DFT results

TlPd3O4 [Fm-3m]; r2SCAN; ΔH_f -0.73 eV/atom
CsMoReO7 [R3, no. 146]; r2SCAN; calculated bandgap energy 3.67 eV